With r²SCAN+rVV10, we obtain for Hf3Po2 in I4/mmm a reflectance (450 nm) of 42 %, a reflectance (550 nm) of 40 %, a reflectance (633 nm) of 38 % and a reflectance (650 nm) of 39 %.

Calculations on Ru2SrGe3 in Cmcm with DFT-r2SCAN yield a reflectance (450 nm) of 41 %, a reflectance (550 nm) of 45 %, a reflectance (633 nm) of 50 % and a reflectance (650 nm) of 51 %.